Task: estimate the r2SCAN + T-matrix and Boltzmann transport result for a Mo-for-Ga substitution in cubic gallium(III) arsenide (charge -1, no free-carrier scattering, 1e20 defects/cm³) (remark: this method missed its lab check on dopants that give free carriers; the defect's scattering is probably a little low; the change in the bonds probably reaches beyond the atoms calculated).
Answer: κL at 200 K 53.7 W/m-K, κL at 400 K 26.6 W/m-K and κL at 600 K 17.3 W/m-K

Q: What does r²SCAN give for an O atom (bonded to 2 In and 1 Zn; 3.74 Å from the defect) at an O vacancy (charge 0; the missing O was bonded to 1 In, 2 Ga and 1 Zn; nearest metals Ga at 1.5 Å, Ga at 1.7 Å, Zn at 2.2 Å, In at 2.4 Å and Ga at 3.5 Å) in glassy InGaZnO4 (remark: not checked against measurements; a learned potential made the glass; with the core hole its sign may differ)?
A: The O 1s binding energy shift in the initial-state approximation, relative to the O mean in the pristine film is -0.61 eV and the initial-state chemical shift of the O 1s XPS binding energy from the same atom's defect-free value is 0.03 eV.

Q: What does r2SCAN+rVV10//rev-vdW-DF2 give for the reaction SiH2I* → SiH2* + I* on Cu(111) (remark: the same calculation in rev-vdW-DF2 missed its lab check; the top lies below the separated reactants or products)?
A: The intrinsic activation energy of the surface step, from the adsorbed reactant is -0.03 eV.

Q: What does r2SCAN+rVV10 give for an AbbA CbA-stacked antiparallel heterobilayer of PtSe2 on GaSe (sites lettered from the bottom, anions in capitals, strained to a common lattice) (remark: not checked against measurements)?
A: The computed band gap is 1.34 eV.

Q: What does HSE06 give for Zr2Au2In (P4/mbm, #127) (r2SCAN structure)?
A: The specific Sharvin conductance, (001) plane is 0.509 ×10¹⁵ S/m², the specific Sharvin conductance, (100) plane is 0.301 ×10¹⁵ S/m², the specific Sharvin conductance, (110) plane is 0.290 ×10¹⁵ S/m², the specific Sharvin conductance, (101) plane is 0.490 ×10¹⁵ S/m² and the specific Sharvin conductance, (111) plane is 0.470 ×10¹⁵ S/m².

Task: estimate the PBEsol ΔSCF on r2SCAN+rVV10 geometries result for a surface Si atom (bonded to 3 O, and to Cl of the adsorbate; 0.9 Å below the adsorbate-free surface's top heavy atom) beside reacted TaCl5 (inserted into a surface Si-O bond) on amorphous SiO2 after drying, with 1.4 free OH/nm² and exposed, strained Si centers (coverage 0.69 per nm²) (remark: its lab check passed, but had no case like this; one small patch, and a learned potential made the glass; the surface is metastable, as it has a lower form; other products may be lower).
Answer: Si 2p3/2 binding energy (referenced to the vacuum level of the adsorbate-free surface, calibrated to one measured line) 109.00 eV and Si 2p3/2 core-level shift with respect to the substrate line 0.43 eV

Task: estimate the transition-state theory on optB88-vdW//r2SCAN+rVV10 result for bis(ethylcyclopentadienyl)ruthenium adsorbed on a full inhibitor layer of bis(dimethylamino)dimethylsilane (bound by SiMe2(NMe2)2 + H* → SiC4H12N* + C2H7N; 1.7 per nm²) on amorphous HfO2 with 6.7 OH per nm² (1.19 nm² cell, gas at 10 Pa) (remark: not checked against measurements; one patch of a glass that a learned potential made; with estimated vibrations).
Answer: log10(θ) at adsorption-desorption equilibrium for the intact molecule, 250 °C, reactions ignored -5.5

Task: estimate the HSE06 (partly with r2SCAN force constants) + T-matrix and Boltzmann transport result for Hf on C's site in 3C-SiC (F-43m) (neutral, Hf relaxed off the site, like an interstitial beside a vacancy, 1e20 defects/cm³) (remark: the same calculation in r2SCAN missed its lab check; from a small supercell, whose images affect the defect strongly).
Answer: mean phonon-defect scattering rate τ⁻¹ at 2 THz from the mass perturbation VM alone 3.7 ns⁻¹, mean phonon-defect scattering rate τ⁻¹ at 3 THz from the mass perturbation VM alone 44 ns⁻¹, mean phonon-defect scattering rate τ⁻¹ at 4 THz from the mass perturbation VM alone 630 ns⁻¹, mean phonon-defect scattering rate τ⁻¹ at 6 THz from the mass perturbation VM alone 150 ns⁻¹, mean phonon-defect scattering rate τ⁻¹ at 8 THz from the mass perturbation VM alone 68 ns⁻¹ and mean phonon-defect scattering rate τ⁻¹ at 12 THz from the mass perturbation VM alone 78 ns⁻¹

Q: What does PBEsol (partly with r2SCAN force constants) + T-matrix and Boltzmann transport give for a substitutional Ca atom in diamond-cubic germanium (Fd-3m, #227) (charge -2, Ca relaxed off the site, like an interstitial beside a vacancy, no free-carrier scattering) (remark: the same calculation in r2SCAN missed its lab check on dopants that give free carriers; rough, as it's largely extrapolated to long waves; from a small supercell, whose images affect the defect strongly; the host's gap nearly or wholly closes in this functional; rough, as an atom is too loosely held to be harmonic; sensitive to a small gap between the defect's levels)?
A: The phononic thermal conductivity at room temperature with 1 × 10²¹ defects per cubic centimetre is 6.32 W/m-K.

Q: What does r²SCAN give for Ni at the (11-21)[1-100] symmetric tilt grain boundary of hcp Ru (substituting for Ru 1.9 Å from the boundary plane, one solute atom per 0.84 nm²) (remark: this method missed its lab check)?
A: The solute binding energy relative to a substitutional site in bulk Ru, negative if bound is -0.18 eV.

Task: estimate the rev-vdW-DF2//r2SCAN+rVV10 result for Ta(NMe2)5 adsorbed on Si(110), with one H on each top Si atom (coverage 0.80 per nm², intact) (remark: not checked against measurements).
Answer: adsorption energy E_ads (negative = exothermic) -0.66 eV

Q: What does r2SCAN+rVV10 give for a Ru adatom on Mo(211) (remark: the slab's magnetism may be an artefact)?
A: The dTS(ad–Mo), shortest, lowest-barrier hop is 2.44 Å, the hTS of the easiest hop (zero at the clean surface's outermost atom) is 1.19 Å, the QTAIM (Bader) charge at the saddle point of the lowest-barrier hop is -0.58 e and the adatom local spin magnetic moment, magnitude, by Hirshfeld analysis at the saddle of the minimum-barrier hop is 1.01 Bohr magnetons.

Task: estimate the ωB97M-V//ωB97X-D3(BJ) result for the gas-phase release of a singly charged chlorine cation from CrCl3⁺ to form CrCl2 (remark: not checked against measurements; unsure, as CCSD(T) disagrees).
Answer: fragmentation energy at 0 K 5.36 eV

Task: estimate the RPBE//rev-vdW-DF2 result for dissociation of adsorbed SiI3N(CH3)2 into SiI2N(CH3)2* and I* on Si-terminated Mo3Si(110) (remark: an adsorbate has partly split; DFT didn't follow the whole path; the reactant is unbound in this method, so this means little; the top lies below the separated reactants or products).
Answer: intrinsic activation energy of the surface step, from the adsorbed reactant -0.09 eV

Task: estimate the r2SCAN + harmonic transition-state theory result for F(i) diffusion in titanium (P6_3/mmc, #194) (in the fastest direction, nearly isotropic, under 1 bar each of HF and H2, as if the solution stayed dilute and no compound formed) (remark: not checked against measurements; beyond the dilute limit, so only a formal value).
Answer: log₁₀ of the permeability Φ (atoms m⁻¹ s⁻¹) at 100 °C 13.6, log₁₀ of the permeability Φ (atoms m⁻¹ s⁻¹) at 400 °C 15.7 and log₁₀ of the permeability Φ (atoms m⁻¹ s⁻¹) at 800 °C 16.8

Task: estimate the LDA on rescaled PBEsol geometries result for nickel monoaluminide (210) (Pm-3m, #221) (unreconstructed, vicinal to (110), second lowest-energy edge termination in PBEsol at midway chemical potentials, whose least coordinated atom is Ni with 8 neighbours, with 0.5 fewer Al atoms per period than the crystal and its terraces would have) (remark: not checked against measurements).
Answer: γ_surf (chemical potentials midway between the pure elements' limits) 2.68 J/m²

Q: What does LDA give for a rutile cell of 16 TiO2 formula units with 2 Ti replaced with Al and 1 O atom removed (lowest arrangement found, (110) film strained 50% of the way to the lattice of IrO2, space group Cm) (remark: not checked against measurements; the rutile cell can't hold a distortion that may lower it; for one orientation of the dopants)?
A: The energy of the strained cell relative to the stress-free cell is 46.3 meV per formula unit, the ⟨σ∥⟩ (tension positive) is 6.2 GPa, the imposed in-plane lattice strain via the basal cell edge (+ = tensile) is -1.06 % and the in-plane misfit strain from the c lattice constant (tensile positive) is 3.90 %.

Task: estimate the r2SCAN+rVV10 result for a parallel bilayer of MoSi2N4 midway between AbBcBbA BcCaCcB and AbBcBbA CaAbAaC stacking (sites lettered from the bottom, anions in capitals, doped by two symmetric gates, carriers at 300 K, atoms held fixed) (remark: not checked against measurements).
Answer: electronic free energy relative to AbBcBbA BcCaCcB stacking with 3×10¹³ electrons per cm² 12.51 meV per unit cell

Task: estimate the r2SCAN+rVV10 result for Ta(NMe2)5 adsorbed on θ-TaN(0001), with a full layer of NH in the places of the next N (coverage 1.12 per nm², intact) (remark: an idealized termination).
Answer: nearest nonbonded approach of adsorbate C to surface H 2.48 Å and largest adsorption-induced change in Ta-N bond length 0.010 Å

Task: estimate the HSE06 result for a Nb-for-Si substitution in α-trisilicon tetranitride (on the 6c site with 4 N neighbours at a mean 1.74 Å) (remark: a further charge may be stable; this method missed its lab check).
Answer: max. stable charge state q 1 e and q_min (lowest stable charge state) -3 e

Task: estimate the LAK with a full core hole on r2SCAN geometries result for an O atom (neighbours In at 2.16 Å (which has 5 O), In at 2.16 Å (5 O), In at 2.23 Å (5 O), In at 2.28 Å (5 O); 2.29 Å from the defect) at an O vacancy (charge +2; the missing O was bonded to 4 In; nearest metals In at 2.2 Å, In at 2.4 Å, In at 2.4 Å, In at 2.7 Å and In at 4.0 Å) in glassy In2O3 (1 eV broadening, energy scale calibrated to ZnO's measured peak) (remark: such values missed their lab check; a learned potential made the glass).
Answer: leading-edge position of the O K-edge XAS at σ_abs = 0.25 Mb 531.58 eV, centroid energy of the O K-edge absorption spectrum between 528 and 548 eV 538.26 eV, E_peak (O K-edge XAS, peak 1 of 2) 533.6 eV and hν at the 2nd of 2 O K-edge absorption maxima 539.3 eV

Q: What does HSE06 give for a substitutional Mo atom in diamond (carbon) (net spin 0 μB at charge +2 and 1 μB at charge +1) (remark: such values missed their lab check)?
A: The FWHM at 0 K of the luminescence from electron capture by a centre of charge +2 is 0.18 eV.

Task: estimate the rev-vdW-DF2 on r2SCAN+rVV10 geometries result for the reaction Si-O + HBr → Si-Br + H-O of one molecule with one Si-O bond in carbon-bridged OSG (SiCOH) with bridging CH2:O = 1:3 (model Si32C16O48H32) (mean over 3 typical bonds) (remark: the same calculation in r2SCAN+rVV10 missed its lab check on reaction energies; the glass is a bond-switching model; at some sites the attacked bond doesn't fully break).
Answer: ΔE_rxn (vs. free molecule + empty glass, negative = favourable) 1.05 eV

Q: What does r2SCAN+rVV10 give for polar o-Hf0.5Zr0.5O2 with 6.25% of the cations replaced by La and 1.56% of the O sites left vacant as compensation ((111) film at +2% biaxial strain, one quasi-random Hf15Zr15La2O63 cell, lowest unconstrained path found for polarization reversal in 32 formula units)?
A: The transition-state cell volume normalised by the number of cation sites is 34.73 Å3 and the computed band gap (at the transition state) is 4.11 eV.